Simulation summary

| formula | symmetry | method | remark | result |
|---|---|---|---|---|
| ordered InP0.8Sb0.2 | R3m | DFT-PBEsol | - | elastic stiffness coefficient c44 24.17 GPa |
| GeSSe | P3m1 | PET-OMat-S+D3(BJ) (machine-learned potential) | - | elastic stiffness coefficient c44 7.35 GPa; Poisson's ratio (Voigt–Reuss–Hill average) 0.299 |
| CdZn5S5O | P3m1 | DFT (LDA) | - | elastic stiffness coefficient c44 24.89 GPa; Poisson's ratio (Voigt–Reuss–Hill average) 0.386; longitudinal wave speed c_L in a polycrystal 4.930 km s⁻¹; shear sound speed (polycrystalline) 2.125 km s⁻¹; Θ_D (elastic) 272.3 K |
| TiReFeCo | P4mm | PET-OMat-S (machine-learned potential) | - | elastic stiffness coefficient c44 84.47 GPa; Poisson's ratio (Voigt–Reuss–Hill average) 0.362; longitudinal wave speed c_L in a polycrystal 4.788 km s⁻¹; shear sound speed (polycrystalline) 2.228 km s⁻¹; Θ_D (elastic) 315.3 K |
| ScZnAlO4 | R3m | MACE-MPA-0 (machine-learned potential) | - | elastic stiffness coefficient c44 50.34 GPa |
| CdZn5Se6 | P3m1 | DFT (LDA) | - | elastic stiffness coefficient c44 22.07 GPa |
| ordered Ta0.8Nb0.2C | I4/mmm | SevenNet-l3i5 (machine-learned potential) | - | elastic stiffness coefficient c44 115.0 GPa |
| ordered Sn0.2Si0.3Ge0.5 | P3m1 | SevenNet-0 (machine-learned potential) | - | elastic stiffness coefficient c44 11.37 GPa; highest Γ-point phonon frequency of the simulation cell 331.3 cm⁻¹ |
| WAsBr | P63mc | PET-MAD-S 1.6+D3(BJ) (machine-learned potential) | - | elastic stiffness coefficient c44 6.27 GPa; Poisson's ratio (Voigt–Reuss–Hill average) 0.305 |
| ScInGaN3 | P3m1 | PET-OMat-S (machine-learned potential) | - | elastic stiffness coefficient c44 80.15 GPa; Poisson's ratio (Voigt–Reuss–Hill average) 0.298; longitudinal wave speed c_L in a polycrystal 6.650 km s⁻¹; shear sound speed (polycrystalline) 3.569 km s⁻¹; Θ_D (elastic) 526.5 K |
| Ga3PAsSb | P3m1 | DFT-PBE | doubtful | elastic stiffness coefficient c44 32.93 GPa; Poisson's ratio (Voigt–Reuss–Hill average) 0.271; theoretical Vickers hardness (H_v, empirical model) 4.684 GPa; longitudinal wave speed c_L in a polycrystal 4.494 km s⁻¹; shear sound speed (polycrystalline) 2.520 km s⁻¹; Θ_D (elastic) 286.5 K |
| RuNiAl3 | I4mm | PET-OMat-S (machine-learned potential) | - | elastic stiffness coefficient c44 104.9 GPa; Poisson's ratio (Voigt–Reuss–Hill average) 0.261; longitudinal wave speed c_L in a polycrystal 6.801 km s⁻¹; shear sound speed (polycrystalline) 3.866 km s⁻¹; Θ_D (elastic) 539.7 K |